DFT-PBEsol predicts that C substituting for P in Al4P3N (P-43m) (1 in 12) (remark: doubtful: it includes the strain energy of another functional's geometry) has a substitution energy E_sub of 1.93 eV.

DFT-PBE predicts that the point defect Cd_In in ordered Sc₀.₆In₀.₄N (R-3m) (substituted fraction x = 1/6) (remark: doubtful: it includes the strain energy of another functional's geometry) has a substitution energy E_sub of 1.51 eV.

DFT (LDA) gives the point defect Se_N (next to 2 In and 4 Sc) in ordered Sc₀.₅In₀.₅N (P4/mmm) (substituted fraction x = 1/16) (remark: doubtful: it includes the strain energy of another functional's geometry) a substitution energy E_sub of 3.03 eV.

DFT-PBEsol gives the point defect Al_Ge in GeSi₅ (P-1) (substituted fraction x = 1/4) (remark: doubtful: it includes the strain energy of another functional's geometry) a substitution energy E_sub of 0.81 eV.

rev-vdW-DF2 gives the point defect Cl_S (site 1 of 3) in WMoS₃Te (P3m1) (substituted fraction x = 1/12) a substitution energy E_sub of 1.56 eV.

DFT-PBE predicts that the point defect Al_Si in Mg₂GeSiO₆ (R3) (substituted fraction x = 1/4) has a substitution energy E_sub of 1.76 eV.

DFT-PBE predicts that the point defect Mo_V in TiVSi₄ (P2₁/m) (substituted fraction x = 1/4) has a substitution energy E_sub of 0.48 eV.

DFT-PBE predicts that the point defect Cl_Se in rock salt lead monoselenide (substituted fraction x = 1/16) has a substitution energy E_sub of -0.26 eV.

PW91 predicts that Si substituting for C in Zr2CSn MAX phase (P63/mmc) (1 in 8) (remark: doubtful: it includes the strain energy of another functional's geometry) has a substitution energy E_sub of 2.15 eV.

DFT-r2SCAN gives S substituting for C in MgCNi3 (Pm-3m) (1 in 8) (remark: doubtful: it includes the strain energy of another functional's geometry) a substitution energy E_sub of -0.58 eV.

PET-OMat-S (machine-learned potential) predicts that Al substituting for Zn (site 2 of 2) in MgZnO2 (P3m1) (1 in 8) has a substitution energy E_sub of -2.45 eV.

vdW-DF-C09 gives the point defect Sr_Y in lanthanum yttriate (R32) (substituted fraction x = 1/6) (remark: doubtful: it includes the strain energy of another functional's geometry) a substitution energy E_sub of 3.78 eV.

r2SCAN+D3(BJ)-ATM gives P substituting for Te (site 2 of 2) in CsRbIn2Te4 (C2) (1 in 16) (remark: doubtful: it includes the strain energy of another functional's geometry) a substitution energy E_sub of 2.00 eV.

DFT-PBE gives the point defect N_O (site 6 of 6) in Pb₃ZrTi₂O₉ (P4mm) (substituted fraction x = 1/18) a substitution energy E_sub of 4.92 eV.

rev-vdW-DF2 gives the point defect Ga_Mo in TaMoO₄ (P-6m2) (substituted fraction x = 1/4) (remark: doubtful) a substitution energy E_sub of 4.07 eV.

DFT-PBE predicts that the point defect Cr_V in NbVN₂ (Pmm2) (substituted fraction x = 1/8) (remark: doubtful) has a substitution energy E_sub of 1.34 eV.